Simulation summary

Calculations on Al2BaC2 in I4/mcm with HSE yield a calculated band gap of 1.35 eV. Calculations on YPS (Y2Si2O7) in C2 with HSE yield a calculated band gap of 6.40 eV. With HSE, we obtain for cation-ordered rock salt trilithium niobate a calculated band gap of 5.65 eV. With HSE, we obtain for SrLaBiTe in P4/mmm (remark: without spin-orbit coupling) a calculated band gap of 0.14 eV. With r²SCAN, we obtain for Ca5F6MgO6W in P1 a calculated band gap of 4.01 eV. Calculations on Heusler Ru2TiSn in Fm-3m with HSE yield a calculated band gap of 0.67 eV. Calculations on NaNi2O4 in R-3m with r2SCAN+U yield a calculated band gap of 0.39 eV. With r²SCAN, we obtain for NiPd3Si4 in C2/m a calculated band gap of 0.00 eV. Calculations on CaGe2As2 in R-3m with HSE yield a calculated band gap of 0.00 eV. Calculations on MoNaSe32Sn30 in Cm with HSE yield a calculated band gap of 1.04 eV. Calculations on CrMg2N4Zn in I-42m with HSE yield a calculated band gap of 1.92 eV. Calculations on ordered Mg0.8Cd0.2O in R-3m with HSE yield a calculated band gap of 4.10 eV. With HSEsol, we obtain for indium digermanate (In2Ge2O7) in Fd-3m a calculated band gap of 3.29 eV. Measurements on In2Ge2O7 (C2/m) find a band gap of 4.43 eV. With r²SCAN, we obtain for Ni5Si3 in Pbam a calculated band gap of 0.00 eV. With HSEsol, we obtain for Mg3SnTe12Zn8 in P1 a calculated band gap of 1.27 eV. Calculations on GeO16P4Sn3 in P2_1 with HSE yield a calculated band gap of 4.84 eV. With HSE, we obtain for Sc5Bi3 in P63/mcm a calculated band gap of 0.00 eV. With HSE, we obtain for RhSbP in P21/c a calculated band gap of 0.75 eV. With HSE, we obtain for K2Pb2O3 in I213 a calculated band gap of 2.33 eV. Calculations on IrSSi in P2_1/c with HSE yield a calculated band gap of 1.84 eV. With r²SCAN, we obtain for Cu3Hg8Pd4 in I4/mmm a calculated band gap of 0.00 eV. With r²SCAN, we obtain for Na2ZnO2 in P21/c a calculated band gap of 2.05 eV. With HSE, we obtain for NaS4SiSr4 in I-4 a calculated band gap of 2.43 eV. With r2SCAN+rVV10, we obtain for BiO in R-3m a calculated band gap of 0.00 eV.